We ran HSE06+D3(BJ) on monoclinic Ga1 In3 S1 Se1 Te2 (space group Cm) (+6.75% shear strain between [001] and [010]) (remark: without LO-TO splitting) and found that its top optical phonon is 296 cm⁻¹.